Computed values

The reaction O-W(NtBu)2(NMe2)* + O3 → O-W(NtBu)2(NMeCH2-OOOH)* (oxidant's insertion; following O-H* + W(NtBu)2(NMe2)2 → O-W(NtBu)2(NMe2)* + HNMe2; the grafted W is bonded to one O of the surface) on α-cristobalite SiO2(101) with 4.9 single silanols per nm² (1.63 nm² cell) was studied in r2SCAN+rVV10 (remark: an electron probably moves on adsorption; the surface has already gained unpaired spins), where its ZPE correction to the activation barrier, relative to the adsorbed state equals -0.15 eV and its ΔE_ZPE of adsorption, prior to reaction equals 0.05 eV.
Within r2SCAN+rVV10, the etch step *GeF + HCl(g) → *GeF-Cl + H (on 1 O) (HCl splitting its H-Cl bond) on fluorinated r-GeO2(110) with 5.6 terminal F and 5.6 μ-F per nm² (cell area 1.07 nm²) (remark: other bonds change too; sensitive to the slab's thickness) is found to have a zero-point energy correction to the barrier relative to the adsorbed reactant of -0.03 eV, a ZPE correction to the transition-state energy relative to the separated reactants of -0.01 eV and a ΔE_ZPE for forming the product from the separated reactants of 0.14 eV.
The etch step Cl2(g) → Cl (on 1 Al) + Cl (on 1 O), with the surface's Al-O formed (Cl2 breaking its Cl-Cl bond) on unpassivated surface of amorphous Al2O3 (cell area 1.11 nm²) was studied in r2SCAN+rVV10 (remark: one patch of a glass that a learned potential made), where its zero-point energy correction to the barrier relative to the adsorbed reactant equals -0.01 eV, its ZPE correction to the transition-state energy relative to the separated reactants equals 0.01 eV, its ΔZPE_ads (before reaction) equals 0.02 eV and its ΔE_ZPE for forming the product from the separated reactants equals 0.03 eV.
Within r2SCAN+rVV10, the etch step *InCl2 + HCl(g) → *InCl2-Cl + H (on 1 O) (HCl splitting its H-Cl bond; once the site has reacted with 2 HCl) on bare bixbyite In2O3(111) slab (cell area 1.78 nm²) (remark: the reference surface relaxed to a lower form) is found to have a zero-point energy correction to the barrier relative to the adsorbed reactant of 0.00 eV, a ZPE correction to the transition-state energy relative to the separated reactants of 0.04 eV and a ΔZPE_ads (before reaction) of 0.04 eV.
Within r2SCAN+rVV10, the etch step CF4(g) → CF3 (on 3 W) + F (on 1 W) (CF4 breaking its C-F bond) on WC(0001) with W termination, clean (0.88 nm² supercell) is found to have a ZPE correction to the activation energy from the adsorbed state of -0.09 eV, a zero-point energy correction to the transition-state energy, relative to the separated reactants of -0.08 eV, a zero-point vibrational energy correction to the adsorption energy before reaction of 0.01 eV and a reaction ZPE change, ΔZPE_rxn (product minus separated reactants) of -0.08 eV.
The ligand transfer F* + Ti(NMe2)4 → NMe2* + TiF(NMe2)3, which hands NMe2 to a top Hf atom (originally bonded to 6 F) on HfF4 (100) (1.52 nm² supercell) was studied in r2SCAN+rVV10, where its ZPE correction to the activation energy from the adsorbed state equals -0.02 eV, its zero-point energy correction to the transition-state energy, relative to the separated reactants equals 0.05 eV, its zero-point vibrational energy correction to the adsorption energy before reaction equals 0.07 eV and its change in zero-point energy from the separated reactants to the separated products equals 0.04 eV.
The etch step (*N)2SiF2 + HF(g) → (*N)SiF3 + *NH (HF breaking the Si-N back bond; once the site has reacted with 1 HF; the site also has a dative bond to *NH2) on β-Si3N4(0001) with 6.0 NH2 and 6.0 NH per nm² (1.50 nm² cell) was studied in r2SCAN+rVV10, where its ZPE correction to the activation energy from the adsorbed state equals -0.05 eV, its zero-point energy correction to the transition-state energy, relative to the separated reactants equals 0.00 eV, its zero-point vibrational energy correction to the adsorption energy before reaction equals 0.05 eV and its reaction ZPE change, ΔZPE_rxn (product minus separated reactants) equals 0.13 eV.
The etch step (*As)2(*AsH)InBr → the surface without it + InBr(g) (InBr leaving; once the site has reacted with 1 HBr) on (110)-oriented InAs with a clean surface (1.57 nm² supercell) was studied in r2SCAN+rVV10 (remark: the saddle covers only part of the step), where its change in zero-point energy from initial state to transition state equals -0.04 eV.
Within r2SCAN+rVV10, the reaction ZrCl4 → ZrCl3* + Cl* (dissociative adsorption) on bare Ge(100), with buckled dimers (p(2×2)) (1.28 nm² cell) is found to have a ZPE correction to the activation barrier, relative to the adsorbed state of -0.01 eV, a zero-point energy correction to the transition-state energy relative to the separated reactants of 0.02 eV, a ΔE_ZPE of adsorption, prior to reaction of 0.03 eV and a difference in zero-point energy between the product and the separated reactants (product minus reactants) of 0.02 eV.
Within r2SCAN+rVV10, the etch step (*Si)(*SiH)2SiF + HF(g) + NH3(g) → (*SiH)2SiF2 + *SiH + NH3(g) (HF breaking the Si-Si back bond, with NH3 as the proton's relay) on Si(110) surface with each topmost Si atom bonded to one H atom (cell area 1.25 nm²) (remark: the saddle may be that of another motion) is found to have a zero-point energy correction to the barrier relative to the adsorbed reactant of 0.09 eV and a ZPE correction to the transition-state energy relative to the separated reactants of 0.24 eV.
Within r2SCAN+rVV10, the reaction CH3(g) + H* → CH4(g) (abstraction by a radical) at a surface N atom on GaN(000-1) surface with hydrogen adatoms (H coverage of 3/4 monolayer, surface supercell of 1.05 nm²) is found to have a ZPE correction to the activation barrier, relative to the adsorbed state of -0.09 eV, a zero-point energy correction to the transition-state energy relative to the separated reactants of -0.04 eV, a ΔE_ZPE of adsorption, prior to reaction of 0.05 eV and a zero-point correction to ΔE_rxn, from the separated reactants to the separated products of 0.08 eV.
Within r2SCAN+rVV10, the reaction AlCl3(g) + H* → AlCl2* + HCl(g) (exchange with a surface group; the molecule's Cl atom bonds to the surface group's H atom, and the rest of the molecule stays on the surface) at a surface N atom on InN(000-1) surface with hydrogen adatoms (H coverage of 3/4 monolayer, surface supercell of 1.30 nm²) is found to have a ZPE correction to the activation barrier, relative to the adsorbed state of -0.14 eV, a zero-point energy correction to the transition-state energy relative to the separated reactants of -0.10 eV, a ΔE_ZPE of adsorption, prior to reaction of 0.04 eV and a zero-point correction to ΔE_rxn, from the separated reactants to the separated products of -0.13 eV.